The point defect Ti(Hf) in HfRhCuZn intermetallic in F-43m (substitution level 1/8) was studied in BEEF-vdW (remark: doubtful: it includes the strain energy of another functional's geometry), where its ΔE_sub equals 0.20 eV. Within GGA-PBEsol, the iron cobalt boride FeCo2B in Pna21 is found to have an enthalpy of formation of -0.24 eV atom⁻¹. the (001) Rb2PdN2O4Cl2 surface in Cmce (film thickness 11.6 Å) was studied in HSE, where its ionization energy equals 7.17 eV. Within GGA-PBEsol, the point defect Cl(S) in scandium bismuth sulfide Sc2BiS in R-3m (substitution level 1/7) is found to have a ΔE_sub of 1.32 eV. Within LDA, the (100) surface plane of tin germanide SnGe2 in I-4m2 (H-terminated 8.4 Å slab) is found to have a calculated E_g (direct) of 0.356 eV. Within MACE-MPA-0 (machine-learned potential), Ta2MnRu intermetallic in P4/mmm (remark: without LO-TO splitting) is found to have a maximum zone-center phonon frequency (no LO-TO splitting) of 204 cm-1. Within HSE, Sn substituting for Sb (site 2 of 8) in Ga5Al3Sb8 in Cm (1 in 24) is found to have a calculated maximum gap around the Fermi energy of 0.728 eV and a calculated gap between the highest occupied and lowest unoccupied levels of 0.000 eV. Within PBEsol+DMFT, Sc2CoRh3Sn2 intermetallic in Fmmm is found to have a calculated band-gap energy of 0.00 eV.